According to ωB97M-V//r2SCAN+rVV10, the reaction N-H* + Hf(OtBu)4 → N-Hf(OtBu)3* + tBuOH (Hf(OtBu)4 = tetrakis(tert-butoxo)hafnium) at a full inhibitor layer of acetic acid (bound by AcOH + NH2* → C2H3O2* + NH3; 4.3 per nm²), less one molecule per cell, on amorphous Si3N4 with 4.3 NH2 and 4.3 NH per nm² (1.16 nm² cell) (remark: not checked against measurements; crowded by its periodic images; its edge-sharing tetrahedra may be unusually reactive; one patch of a glass that a learned potential made; the slab has a lower form) has a ΔE‡ (from the adsorbed state) of 2.10 eV.

According to ωB97M-V without VV10//ωB97X-D3(BJ), gaseous TiCl2(OtBu) (name: (tert-butoxo)dichlorotitanium) has a μ$_{tot}$ of 4.13 D.

At the r2SCAN+rVV10 on rev-vdW-DF2 geometries level, an ordered monolayer of the silanetriol C18H40O3Si (O-H* + R-Si(OH)3 → O-Si(OH)2R* + H2O, R = octadecyl) on 4H-SiC(0001), with one OH on each top Si atom (remark: not checked against measurements; on the hexagonally stacked one of this polytype's two terraces; the silanes aren't cross-linked; a small difference, which magnifies errors; at one density or more, a proton has passed between the heads, so the equation gives their average form) shows a grafting energy per additional molecule between grafting densities of 3.49 and 4.07 nm⁻² (negative = favourable) of -2.2 eV.

At the r2SCAN+rVV10 level, antipolar orthorhombic (Pbca) HfO$_{2}$ doped with 3.12 cat.% Co, charge-compensated by oxygen vacancies on 1.56% of the O sites (unstressed, disorder represented by a single Hf$_{31}$CoO$_{63}$ quasirandom cell) shows a CN_eff(Co) of 5.9, a mean bond length of cobalt atoms of 2.137 Å, a CN_eff(Hf) of 6.8, a mean bond length of hafnium atoms of 2.130 Å, a CN_eff(O) of 3.5 and a mean bond length of oxygen atoms of 2.128 Å.

At the harmonic transition-state theory on r2SCAN+rVV10//rev-vdW-DF2 level, the reaction CH3C(CH3)CHC(CH3)CH3* → Hdmpd* + H* on Ru(10-15) (Hdmpd: 2,4-dimethyl-1,3-pentadiene) (remark: the same calculation in rev-vdW-DF2 missed its lab check on barriers) shows a log10 of the rate constant of the forward reaction in s⁻¹ at 200 °C of 12.9, a log10 of the rate constant of the forward reaction in s⁻¹ at 300 °C of 12.8, a log10 of the rate constant of the forward reaction in s⁻¹ at 400 °C of 12.8 and a log10 of the site-normalized backward rate constant in s⁻¹ at unit coverages, 300 °C of 5.3.

At the B3LYP-D4/C-PCM level, the second intermediate in the cleavage of the Si–Ge bond of the SiGe cluster model Si(GeH$_{3}$)(OH)$_{2}$-GeH$_{3}$ by NH$_{2}$O⁻ in aqueous solution (3 further explicit waters, etchant at 1 mol/L, associative path; at this point: with the bond broken and a new group on the center) shows a Si–Ge(leaving group) distance of 4.361 Å.

According to LC-ωPBE-D3(BJ)/SMD//B3LYP-D4, H$_{2}$PO$_{4}$⁻-induced splitting of Ti(OH)$_{3}$-OTi(OH)$_{3}$ (TiO$_{2}$ model cluster) at its Ti–O bond under aqueous conditions (3 additional explicit water molecules, 1 M etchant, pathway in which the metal first binds the incoming group) (remark: this method missed its lab check; includes the metal's uptake of water; the metal may hold too few waters; forms with a further bridge, which can be much lower, were left out) has an IM3 free energy (ΔG) measured from the separate reactants at 25 °C with a new group other than water attached to the metal before bond cleavage of -19.9 kJ mol⁻¹, a Gibbs free energy change at 25 °C on going from the separated reactants to transition state 4 (breaking of the Ti-O bond) of 4.3 kJ mol⁻¹, a Gibbs energy of the fourth intermediate relative to the separated reactants (with the bond whole and a new group other than water on the metal, 25 °C) of 2.0 kJ/mol, a Gibbs free energy at 25 °C of the fifth transition structure (breaking Ti–O bond) referenced to the infinitely separated reactants of 5.3 kJ mol⁻¹ and a Gibbs energy ΔG of the post-reactive complex relative to the reactants at infinite separation (25 °C) of -3.6 kJ mol⁻¹.

At the rev-vdW-DF2 level, the CH$_{3}$C(CH$_{2}$)OH adsorbate on Co(0001) (remark: this method missed its lab check) shows an adsorbate binding energy (negative = attractive) of -1.16 eV and a formation energy referenced to gas-phase CH$_{4}$, H$_{2}$O and H$_{2}$ of 2.18 eV.